At the RPBE on r²SCAN geometries level, vacancy-mediated migration of Na in WSi2 (tungsten silicide) (I4/mmm, #139) (on the Si sublattice, in a pair with one Si vacancy) (remark: not checked against measurements; may not be converged with the cell's size) shows a solute-vacancy binding energy (positive if they attract) of 0.03 eV. At the optB86b-vdW on r²SCAN geometries level, vacancy-mediated migration of Na in TiN (titanium(III) nitride) (Fm-3m, #225) (on the Ti sublattice, in a pair with one Ti vacancy) (remark: not checked against measurements) shows a solute-vacancy binding energy (positive if they attract) of -0.03 eV. According to r²SCAN, Ni migration by the vacancy mechanism in RuAl (Pm-3m) (on Al's site, paired with a vacancy of Al) (remark: not checked against measurements; a lower, disordered structure isn't counted; the vacancy wasn't relaxed in its final electronic state) has a solute-vacancy binding energy (positive if they attract) of 0.08 eV. According to PBEsol on r²SCAN geometries, vacancy-mediated migration of Ru in ZrC (zirconium(IV) carbide) (Fm-3m, #225) (on the Zr sublattice, in a pair with one Zr vacancy) (remark: not checked against measurements; a lower resting form isn't counted) has a solute-vacancy binding energy (positive if they attract) of 1.29 eV. According to RPBE on r²SCAN geometries, Co migration by the vacancy mechanism in TaC (Fm-3m) (on Ta's site, paired with a vacancy of Ta) (remark: not checked against measurements) has a solute-vacancy binding energy (positive if they attract) of -0.05 eV. According to optB86b-vdW on r²SCAN geometries, vacancy-mediated migration of In in Al3Sc (scandium trialuminide) (Pm-3m, #221) (on the Al sublattice, in a pair with one Al vacancy) (remark: not checked against measurements) has a solute-vacancy binding energy (positive if they attract) of 0.16 eV. At the r²SCAN level, vacancy-mediated migration of Co in TaSi2 (tantalum disilicide) (P6222, #180) (on the Ta sublattice, in a pair with one Ta vacancy) (remark: not checked against measurements) shows a solute-vacancy binding energy (positive if they attract) of 0.16 eV. According to optB86b-vdW on r²SCAN geometries, vacancy-mediated migration of Hf in TiSi2 (titanium disilicide) (Fddd, #70) (on the Ti sublattice, in a pair with one Ti vacancy, cell setting with a < b < c) (remark: not checked against measurements) has a solute-vacancy binding energy (positive if they attract) of 0.06 eV. At the optB86b-vdW on r²SCAN geometries level, vacancy-mediated migration of W in Ti (titanium) (P63/mmc, #194) (on the Ti sublattice, in a pair with one Ti vacancy) (remark: not checked against measurements) shows a solute-vacancy binding energy (positive if they attract) of 0.12 eV. According to optB86b-vdW on r²SCAN geometries, vacancy-mediated migration of Pd in TiAl3 (titanium trialuminide) (I4/mmm, #139) (on the Al sublattice, in a pair with one Al vacancy) (remark: not checked against measurements; the host rearranges differently round the pair and the lone vacancy) has a solute-vacancy binding energy (positive if they attract) of 0.40 eV. According to PBEsol on r²SCAN geometries, vacancy-mediated migration of Mg in NiAl (nickel monoaluminide) (Pm-3m, #221) (on the Al sublattice, in a pair with one Al vacancy) (remark: not checked against measurements) has a solute-vacancy binding energy (positive if they attract) of 0.11 eV. According to r²SCAN, vacancy-mediated migration of Ag in Al1 C1 Ti2 (P63/mmc, #194) (on the Al sublattice, in a pair with one Al vacancy) (remark: not checked against measurements) has a solute-vacancy binding energy (positive if they attract) of 0.14 eV. At the PBEsol on r²SCAN geometries level, Ni migration by the vacancy mechanism in HfN (Fm-3m) (on Hf's site, paired with a vacancy of Hf) (remark: not checked against measurements) shows a solute-vacancy binding energy (positive if they attract) of -0.01 eV. According to PBEsol on r²SCAN geometries, vacancy-mediated migration of Ta in CuAl2 (copper dialuminide) (I4/mcm, #140) (on the Al sublattice, in a pair with one Al vacancy) (remark: not checked against measurements) has a solute-vacancy binding energy (positive if they attract) of 0.67 eV. At the RPBE on r²SCAN geometries level, Cu migration by the vacancy mechanism in MoSi2 (I4/mmm) (on Mo's site, paired with a vacancy of Mo) (remark: not checked against measurements; may not be converged with the cell's size) shows a solute-vacancy binding energy (positive if they attract) of 0.25 eV. According to optB86b-vdW on r²SCAN geometries, vacancy-mediated migration of Co in Ti5Si3 (pentatitanium trisilicide) (P63/mcm, #193) (on the Ti sublattice, in a pair with one Ti vacancy) (remark: not checked against measurements) has a solute-vacancy binding energy (positive if they attract) of 0.06 eV. According to PBEsol on r²SCAN geometries, vacancy-mediated migration of Mo in ZrN (zirconium(III) nitride) (Fm-3m, #225) (on the Zr sublattice, in a pair with one Zr vacancy) (remark: not checked against measurements) has a solute-vacancy binding energy (positive if they attract) of 0.18 eV. According to PBEsol on r²SCAN geometries, Ru migration by the vacancy mechanism in V2N (P-31m) (on V's site, paired with a vacancy of V) (remark: not checked against measurements) has a solute-vacancy binding energy (positive if they attract) of 0.40 eV. At the optB86b-vdW on r²SCAN geometries level, vacancy-mediated migration of Cu in Al1 C1 Ta2 (P63/mmc, #194) (on the Al sublattice, in a pair with one Al vacancy) (remark: not checked against measurements) shows a solute-vacancy binding energy (positive if they attract) of -0.13 eV. At the optB86b-vdW on r²SCAN geometries level, vacancy-mediated migration of Au in Al1 N2 Ti1 (I41/amd, #141) (atomically ordered alloy, impurity substituting for nitrogen and paired with a vacant nitrogen site) (remark: not checked against measurements) shows a solute-vacancy binding energy (positive if they attract) of 1.02 eV. At the optB86b-vdW on r²SCAN geometries level, vacancy-mediated migration of Ag in C1 N1 Ti2 (I41/amd, #141) (atomically ordered alloy, impurity substituting for titanium and paired with a vacant titanium site) (remark: not checked against measurements; the host rearranges differently round the pair and the lone vacancy) shows a solute-vacancy binding energy (positive if they attract) of 1.20 eV. According to PBEsol on r²SCAN geometries, Cu migration by the vacancy mechanism in VN (P-6m2) (on N's site, paired with a vacancy of N) (remark: not checked against measurements) has a solute-vacancy binding energy (positive if they attract) of 0.47 eV. According to RPBE on r²SCAN geometries, vacancy-mediated migration of Cu in ZrB2 (zirconium boride) (P6/mmm, #191) (on the Zr sublattice, in a pair with one Zr vacancy) (remark: not checked against measurements; may not be converged with the cell's size) has a solute-vacancy binding energy (positive if they attract) of -0.11 eV. At the RPBE on r²SCAN geometries level, vacancy-mediated migration of Cu in W2C (tungsten hemicarbide) (P-31m, #162) (on the W sublattice, in a pair with one W vacancy) (remark: not checked against measurements) shows a solute-vacancy binding energy (positive if they attract) of 0.10 eV.